DFT results

We ran PBEsol on HSE06 geometries on the F interstitial adjacent to Cl incorporated on the C sublattice in 4H-silicon carbide (4H polytype, charge -1, spin 1/2, on the hexagonal site of C, about C1 symmetry, nucleus: C with 4 Si at 1.84 to 1.89 Å, 1.84 Å from the atom with the most spin) and found that its ¹³C Fermi contact term a is 17.6 MHz, its anisotropic ¹³C HFC A_aniso (A∥ = A_iso + 2A_aniso) is 2.04 MHz and its integrated spin magnetization in the atom's Voronoi volume is 0.026 electrons.
We ran PBEsol on HSE06 geometries on a Ge-vacancy complex in C (carbon) (Fd-3m, #227) (charge -1, spin 1/2, about C2h symmetry, nucleus: C with 4 C at 1.54 to 1.56 Å, 2.46 Å from the atom with the most spin, mean of 4 alike) (remark: not a gapped ground state in this method) and found that its ¹³C Fermi contact term a is 6.94 MHz, its anisotropic ¹³C HFC A_aniso (A∥ = A_iso + 2A_aniso) is 1.49 MHz and its integrated spin magnetization in the atom's Voronoi volume is 0.011 electrons.
When Si incorporated on the Hf sublattice adjacent to C incorporated on the O sublattice in ordered Hf0.5Zr0.5O2 (Pc, #7) (polar orthorhombic phase, Hf and Zr in alternate (001) planes, charge +1, spin 1/2, on the O site with 2 Hf and 1 Zr at a mean 2.11 Å, about C1 symmetry, nucleus: C with 1 O at 1.44 Å, 1 Si at 1.85 Å and 1 Zr at 2.45 Å, part of the defect and with the most spin) is calculated with HSE06 hybrid DFT, the ¹³C Fermi contact term a is 103 MHz, the anisotropic ¹³C HFC A_aniso (A∥ = A_iso + 2A_aniso) is 69.6 MHz, the integrated spin magnetization in the atom's Voronoi volume is 0.750 electrons, the site-projected net spin of s character (PAW sphere) is 0.027 electrons and the p-orbital spin population in the atom's PAW sphere is 0.373 electrons.
We ran PBEsol on HSE06 geometries on Si incorporated on the Al sublattice adjacent to C incorporated on the Al sublattice in alpha-aluminum oxide (R-3c, #167) (charge +1, spin 1/2, about C3 symmetry, nucleus: C with 3 O at 1.39 Å, part of the defect and with the most spin) and found that its ¹³C Fermi contact term a is 331 MHz, its anisotropic ¹³C HFC A_aniso (A∥ = A_iso + 2A_aniso) is 73.8 MHz and its integrated spin magnetization in the atom's Voronoi volume is 0.628 electrons.
When Ca incorporated on the Hf sublattice adjacent to C incorporated on the O sublattice in monoclinic hafnia (P2_1/c, #14) (charge 0, spin 1, on the O site with 3 Hf at a mean 2.08 Å, about C1 symmetry, nucleus: C with 1 O at 1.33 Å, 3 Hf at 2.34 to 2.75 Å and 1 Ca at 2.42 Å, part of the defect and with the most spin) is calculated with DD-PBE0 on HSE06 geometries, the ¹³C Fermi contact term a is 58.9 MHz, the anisotropic ¹³C HFC A_aniso (A∥ = A_iso + 2A_aniso) is -31.7 MHz and the integrated spin magnetization in the atom's Voronoi volume is 1.243 electrons.
When C on Ge's site next to S on Ge's site in diamond-cubic Ge (Fd-3m) (at the measured lattice, charge +1, spin 1/2, about C3v symmetry, nucleus: C with 3 Ge at 1.99 to 2.00 Å, part of the defect and with the most spin) is calculated with r2SCAN on HSE06 geometries (remark: in a test radical the isotropic part was over 25% off the all-electron value), the ¹³C Fermi contact term a is 165 MHz and the anisotropic ¹³C HFC A_aniso (A∥ = A_iso + 2A_aniso) is 59.0 MHz.